optB88-vdW//rev-vdW-DF2 run on the reaction acac* + O* → CH3C(O)CHC(CH2)O* + OH* on Ru(10-15), acac: acetylacetonate (remark: the same calculation in rev-vdW-DF2 missed its lab check) finished: activation barrier from the separately adsorbed reactants = 1.40 eV
r²SCAN run on amorphous InGaZnO4 of low density (5.24 g/cm³), O atom (bonded to 2 In and 1 Ga at 1.89 to 2.40 Å), defect-free, quenched sample 1 (remark: such values missed their lab check; a learned potential made the glass) finished: quadrupole coupling C_Q of ¹⁷O = -2.93 MHz, field-gradient asymmetry η = 0.62
RPBE//rev-vdW-DF2 run on ligand dissociation step Al(CH₃CH(CH₂)CH₃)Br₂_ads → AlBr₂_ads + CH₃CH(CH₂)CH₃_ads on the Al-terminated Al₃Ti(110) slab (remark: this method puts whole depositions too far uphill) finished: reaction energy (each species adsorbed separately) = 0.09 eV
rev-vdW-DF2 run on the reaction Ir(acac)2* + H* → Ir(acac)* + Hacac* on Ir(111), Hacac: acetylacetone (enol), acac: acetylacetonate (remark: this method puts whole depositions too far uphill) finished: reaction energy (each species adsorbed separately) = -0.06 eV
ωB97M-V/SMD//B3LYP-D4 run on Si-Si cleavage reaction between F⁻(aq) and the SiH₂(OH)-SiH₃ cluster model of silicon, 3 added explicit waters, c(etchant) = 1 mol/L, along the associative path (remark: this method missed its lab check) finished: Gibbs energy of the reactant complex relative to the separated reactants (25 °C) = 21.9 kJ/mol, Gibbs energy of the first transition state relative to the separated reactants (Si-F forms, 25 °C) = 47.4 kJ/mol, Gibbs energy of the first intermediate relative to the separated reactants (adduct, 25 °C) = 29.7 kJ/mol, Gibbs energy of the second transition state relative to the separated reactants (Si-Si breaks, 25 °C) = 48.2 kJ/mol, Gibbs energy of the second intermediate relative to the separated reactants (with the bond broken and a new group on the center, 25 °C) = 41.9 kJ/mol, Gibbs energy of the product complex relative to the separated reactants (25 °C) = -71.1 kJ/mol
HSE06 + Boltzmann transport with a constant mean free path run on Cr3Si-type Nb₃Rh, r²SCAN geometry (remark: not checked against measurements) finished: transverse orbital magnetoresistance Δρ/ρ (averaged over three axes, with field times mean free path at 100 T nm) = 1.4 %, transverse orbital magnetoresistance Δρ/ρ (averaged over three axes, with field times mean free path at 1000 T nm) = 27 %, longitudinal orbital magnetoresistance Δρ/ρ (averaged over three axes, with field times mean free path at 100 T nm) = 0.64 %, longitudinal orbital magnetoresistance Δρ/ρ (averaged over three axes, with field times mean free path at 1000 T nm) = 4.8 %
r²SCAN+rVV10 run on otherwise clean Si(001)-2×1 with one Sn atom at the nearest like top-layer site not bonded to the site, reaction H* + H* → H2(g) (recombinative desorption) at the two atoms of one dimer (Si-H and Si-H), periodic surface cell, 2.36 nm² finished: H-H distance at the transition state (a bond that the reaction forms) = 0.99 Å, Si-H distance at the transition state (a bond that the reaction breaks, shorter of two) = 1.67 Å, Si-H distance at the transition state (a bond that the reaction breaks, longer of two) = 2.02 Å, lower bound on the transition state's imaginary frequency = 907 cm-1
transition-state theory on r²SCAN+rVV10 run on bare W(110) surface, reaction Hf(NMe2)4 → Hf(NMe2)3* + NMe2* (Hf(NMe2)4 = tetrakis(dimethylamido)hafnium) at a full inhibitor layer of 1-hexyne (bound by BuCCH → C6H9* + ½ H2; 5.4 per nm²), A = 1.48 nm², P = 10 Pa (remark: not checked against measurements; from a constrained structure, not a true saddle; with estimated vibrations) finished: log10 of the prefactor of the reaction from the adsorbed state in s⁻¹ (250 °C) = 8.2, log10 of the rate constant of the reaction from the adsorbed state in s⁻¹ (250 °C) = -51.9
r²SCAN run on amorphous In-Zn oxide (In:Zn = 1:5), O atom (bonded to 1 In and 3 Zn; 3.41 Å from the defect) at interstitial H (charge -1; as a hydroxyl; nearest metals Zn at 2.3 Å, Zn at 2.4 Å, Zn at 2.4 Å, Zn at 2.5 Å and In at 2.8 Å) (remark: not checked against measurements; a learned potential made the glass; it may ionize in a larger cell; metals trap two of the electrons, and in HSE06 such forms are almost never as stable as charge +1; without the cell's charged background, about 0.2 eV higher per unit of positive charge; with the core hole its sign may differ) finished: initial-state O 1s binding-energy shift (relative to its element's mean in the defect-free film) = 0.51 eV, initial-state O 1s binding-energy shift (relative to the same atom without the defect) = -0.04 eV
binary-encounter-Bethe (BEB) theory on Hartree-Fock orbitals with an ωB97M-V threshold run on gaseous Rh(Me-amd)(C2H4)2, name: (N,N'-dimethylacetamidinato)bis(ethylene)rhodium (remark: not checked against measurements; Hartree-Fock's electronic state may differ from DFT's) finished: peak total electron-impact ionization cross section = 30.6 Å², electron energy at the peak of the ionization cross section = 77 eV
GGA-PBEsol run on aluminum nitride (P6₃mc), ordered alloy with B substituting for 1 of 8 Al atoms, wurtzite phase, neutral Al₇BN₈ cell with P3m1 symmetry, sheared on the (101̄0) plane in the [1̄21̄0] direction, all other stresses relaxed to zero finished: true shear stress (at 21% shear strain) = 17.3 GPa, true shear stress (at 22.8% shear strain) = 16.8 GPa, true shear stress (at 24.5% shear strain) = 14.5 GPa
CCSD(T)//PBE0-D3(BJ) run on gas-phase reaction Si(iPr)(NMe2)3 → SiH(NMe2)3 + propene (remark: not checked against measurements) finished: reaction enthalpy at 298 K = 110.8 kJ/mol
r²SCAN+rVV10//rev-vdW-DF2 run on reaction CH₃CH₂CHC* → CH₃CHCHC* + H* on Ru/Si-terminated CsCl-type RuSi(110) (remark: not checked against measurements) finished: reaction energy (each species adsorbed separately) = 0.26 eV
r²SCAN+rVV10 run on unsupported 5-cation-layer ZrO₂ (111) slab cleaved from the centrosymmetric orthorhombic Pbcn phase, indexing cell 5.0 Å × 5.6 Å × 5.2 Å, HF uptake of 1 per 48 Å² per side (remark: not checked against measurements; the Pbcn crystal isn't quite a minimum; it may have no barrier to the lower form; sensitive to the arrangement of H; only metastable; the k-mesh can miss a band edge) finished: electron affinity (from the bulk band edge, mean of both faces) = 2.85 eV
LAK on r²SCAN geometries run on amorphous 1:3:6 indium-gallium-zinc oxide, Zn atom (bonded to 4 O at 1.88 to 2.03 Å), defect-free quenched configuration #3 (remark: such values missed their lab check; a learned potential made the glass) finished: quadrupole coupling C_Q of ⁶⁷Zn = 24.7 MHz
PBE0-D3(BJ)//ωB97X-D3(BJ) run on gaseous NCO, name: the neutral radical of the isocyanato ligand (remark: not checked against measurements) finished: vertical ionization energy = 12.02 eV, vertical electron affinity = 3.29 eV, anion vertical detachment energy = 3.57 eV